{"compound": "α-cristobalite SiO2(101) with 4.9 single silanols per nm²", "system": "reaction Ge-O-H* + Hf(NMe2)4 → Ge-O-Hf(NMe2)3* + HNMe2 (next cycle's ligand exchange; following O-H* + GeCl4 → O-GeCl3* + HCl and then O-GeCl3* + H2O → O-GeCl2(OH)* + HCl and then O-GeCl2(OH)* + H2O → O-GeCl(OH)2* + HCl and then O-GeCl(OH)2* + H2O → O-Ge(OH)3* + HCl; the grafted Ge is bonded to one O of the surface), 1.63 nm² cell", "method": "RPBE//r2SCAN+rVV10", "remark": "not checked against measurements; includes a rearrangement after desorption; other bonds change too", "energy of desorption of the gaseous product [eV]": -0.73}
{"compound": "Nb(110) with 0.8 F per nm² on its terrace", "system": "etch step *NbOF2 + *F → NbOF3(g) (the Nb is an adatom, and takes F from the terrace), 1.23 nm² cell", "method": "rev-vdW-DF2//r2SCAN+rVV10", "remark": "not checked against measurements", "E_des of the product from its lowest-energy adsorbed state found [eV]": 3.02}
{"compound": "OH-terminated α-Al2O3(0001) with a bridging-OH coverage of 15.3 per nm²", "system": "reaction O-H* + Ru(EtCp)(dmpd) → O-Ru(EtCp)* + Hdmpd (first ligand exchange; dmpd = 2,4-dimethylpentadienyl), 1.37 nm² surface cell", "method": "rev-vdW-DF2//r2SCAN+rVV10", "remark": "not checked against measurements; includes a rearrangement after desorption", "energy of desorption of the gaseous product [eV]": -0.30}
{"compound": "amorphous InGaZnO4 surface with 6.9 OH nm⁻²", "system": "etch step *In + *OH + HI(g) → *In-I + H2O(g) (HI turning OH into H2O, with its I going to In), 1.16 nm² surface cell", "method": "HSE06-D3(BJ)//r2SCAN+rVV10", "remark": "not checked against measurements; a better way to the gas may need less; one patch of a glass that a learned potential made; the surface is metastable, as it has a lower form", "ΔE_des of the gaseous product [eV]": 0.46}